DFT results

crystal, space group, method, result
C8H10O4, P2_1, DFT-LDA, calculated minimum direct energy gap 4.838 eV
AgAlGeS4, I-4, vdW-DF-C09, harmonic mean of the directional hole effective masses 1.197 mₑ